First-principles data

formula  symmetry  system  method  remark  result
wurtzite AlN  P63mc  Mg on Al's site next to Zn on Al's site, charge 0, spin 1, about Cs symmetry, nucleus: Al with 4 N at 1.88 to 1.89 Å, 1.88 Å from the atom with the most spin, mean of 2 alike  HSE06 hybrid DFT  the isotropic part lacks core polarization  smallest-magnitude principal component of A(²⁷Al) -11.5 MHz; intermediate-magnitude principal component of A(²⁷Al) -13.0 MHz; largest-magnitude principal component of A(²⁷Al) -13.2 MHz
TaN  P-62m  S trapped at a vacancy of Ta, the lowest of the inequivalent Ta sites, S next to 1 Ta and 3 N  r2SCAN meta-GGA  not checked against measurements; the small cell strains the interstitial, raising its energy; includes the vacancy's move to another kind of site  ZPE-uncorrected E_bind(S_i–vacancy) with attraction taken as positive 2.12 eV; vacancy trapping energy of interstitial sulfur with zero-point correction (positive when trapping is favorable) 2.16 eV
Ce-alloyed polar Pca2₁ ZrO2 with Ce on 6.25% of cation sites  -  (001) film at +2% biaxial strain, one quasi-random Zr30Ce2O64 cell, uniform polarization reversal through the tetragonal structure  r2SCAN+rVV10  not checked against measurements; the tetragonal structure is no minimum here, so the path may pass by others  ferroelectric switching barrier 33.5 meV per formula unit; reaction energy of polarization switching, E_final − E_initial, without dopant rearrangement 2.7 meV per formula unit; spontaneous polarization P_s (half the switched charge along c) 43.0 μC cm⁻²
cubic yttrium oxide  -  defect pair of aluminum replacing yttrium and an oxygen vacancy defect, charge 0, on the Y site with 6 O at 2.25 to 2.33 Å, atom: Al with 3 O at 1.84 to 1.89 Å, part of the defect  HSE06 ΔSCF on r2SCAN geometries  such values missed their lab check, which had only other elements  Al 2p binding energy minus that of aluminum substituting for yttrium in charge state 0 -1.02 eV
wurtzite GaN  P63mc  Sn on Ga's site next to a vacancy of N, in its lowest form at each charge  r2SCAN meta-GGA  not checked against measurements  relaxation volume of the defect with charge 0 4.4 Å^3; biaxial strain coefficient of the formation energy, (001) plane, tensile strain positive, charge state q = 0 -64 meV/%; minimum ∂E_form/∂ε over orientations, uniaxial tension along [100] with lateral relaxation, charge state 0 -69 meV/%; maximum ∂E_form/∂ε over orientations, uniaxial tension along [100] with lateral relaxation, charge state 0 63 meV/%
HfO2(-111) (monoclinic, fluorinated surface, 18.3 F/nm²)  -  reaction HfCl3* + F* + HCl(g) → HfCl4* + HF(g) at a top Hf atom (originally bonded to 6 F; already out on the surface, 6.3 Å from its lattice site), in a rebuilt form of the surface, 1.31 nm² cell  RPBE//r2SCAN+rVV10  not checked against measurements; a state may be metastable; includes a rearrangement of the surface; the surface has many rebuilt forms, and lower ones may exist; the surface is metastable, as it has a lower form  ΔE_uptake of the ligand 1.39 eV
CCHCH2CHCCHCO* → CHCCHCH2CHC* + CO* on Pt(111)  -  -  RPBE//rev-vdW-DF2  -  E_a from the adsorbed reactant 1.09 eV
In-Zn-O in the amorphous phase (In:Zn at. ratio 5:1)  -  O atom (bonded to 3 In at 2.10 to 2.12 Å), defect-free, quenched sample 6  HSE06 on r2SCAN geometries  such values missed their lab check; a learned potential made the glass  ¹⁷O QCC (C_Q) 5.16 MHz
alpha-quartz GeO2  P3121  Y on Ge's site, charge +1, spin 1, about C1 symmetry, nucleus: O with 2 Ge at 1.75 to 1.76 Å, 5.36 Å from the atom with the most spin  r2SCAN on HSE06 geometries  a lower, rearranged state exists; the ground state is unsure; in a test radical the isotropic part was over 25% off the all-electron value  isotropic ¹⁷O hyperfine constant A_iso -9.28 MHz; anisotropic ¹⁷O hyperfine coupling constant b (A∥ = a + 2b) -3.00 MHz
Ga-Zn-O in the amorphous phase (Ga:Zn at. ratio 1:5)  -  O atom (bonded to 1 Ga and 2 Zn; 3.31 Å from the defect) at an O vacancy holding one H (charge -1; as H on metal; the missing O was bonded to 4 Zn; nearest metals Zn at 1.6 Å, Zn at 1.7 Å, Zn at 1.7 Å, Zn at 2.2 Å and Zn at 3.5 Å)  r2SCAN meta-GGA  such values missed their lab check; a learned potential made the glass; metals trap two of the electrons, and in HSE06 such forms are almost never as stable as charge +1  ¹⁷O QCC (C_Q) 3.91 MHz; η_Q 0.78
a free-standing (0001) film of 6 cation layers cut from wurtzite (P63mc) ZnO  -  2×2 cell, with 1 × (OH⁻ added on the positive face and H⁺ added on the negative face) per 36 Å² cell  r2SCAN+rVV10  not checked against measurements  effective coordination number (ECN) in cation layer 1, counting from the positively polarised face 3.5; effective coordination number (ECN) in cation layer 2, counting from the positively polarised face 3.8; effective coordination number (ECN) in cation layer 3, counting from the positively polarised face 3.9; effective coordination number (ECN) in cation layer 4, counting from the positively polarised face 3.9; effective coordination number (ECN) in cation layer 5, counting from the positively polarised face 3.9; effective coordination number (ECN) in cation layer 6, counting from the positively polarised face 3.7
In-Ga-O in the amorphous phase (In:Ga at. ratio 1:1)  -  Ga atom (bonded to 4 O; 3.71 Å from the defect) at an O vacancy holding two H (charge +2; as one H on metal and a hydroxyl; the missing O was bonded to 2 In and 1 Ga; nearest metals Ga at 1.8 Å, In at 2.3 Å, In at 2.9 Å, In at 3.7 Å and Ga at 3.7 Å)  r2SCAN meta-GGA  not checked against measurements; a learned potential made the glass; without the cell's charged background, about 0.2 eV higher per unit of positive charge; with the core hole its sign may differ  initial-state ΔBE(Ga 1s) vs. the Ga mean in the defect-free film -0.14 eV; ΔE_B(Ga 1s, initial state) with respect to the same site in the defect-free cell -0.06 eV
Si(111) carrying a monolayer of CH3, one on every top Si  -  one impact of a neutral 50 eV Ar atom, incident along the normal, aimed at a point 0.1 Å from the highest Si atom, on a line that passes 0.96 Å from H 2.3 Å above the top and 0.99 Å from H 2.3 Å above the top, slab at 0 K  PBEsol on r2SCAN geometries  not checked against measurements; a longer run might end differently; one trajectory, not a mean  net energy change after the Ar impact: relaxed slab with the Ar plus whatever left it at rest, minus pristine slab plus free Ar 10.77 eV
ordered Mg0.5Zn0.5Se  P-4m2  carbon replacing magnesium, an ordered alloy  r2SCAN+rVV10 with HSE06 band edges  -  highest stable charge q 2 e; lowest stable defect charge state -2 e
aqueous cleavage of the Si-F bond of Si(OH)3-F by water (helped by F⁻)  -  3 further explicit waters, etchant at 1 mol/L, associative path  r2SCAN-D4/SMD//B3LYP-D4  this method missed its lab check  ΔG of the product complex vs. separated reactants (25 °C) -2.9 kJ/mol
product complex of the gas-phase ligand exchange Al(CH3CH(CH3)O)(CH3)2 + Ga(CH3)3 → Al(CH3)3 + Ga(CH3CH(CH3)O)(CH3)2  -  singlet  ωB97X-D3(BJ)  -  relative entropy at 298 K and 1 bar (vs. separated reactants) -212.0 J/(mol K); additional inter-reactant Al–Ga bond distance 2.72 angstrom; MBO(Al–Ga) for the additional bond between reactants 1 and 2 0.12; overall charge on the first reactant's atoms by Hirshfeld (stockholder) partitioning -0.05 e